Calculated properties

formula; symmetry; method; near-Fermi-level density of states (DOS, window half-width ≈ 0.4 eV) [states/eV per atom]
Pd8In3Sb; P-6m2; DFT-PBEsol; 0.428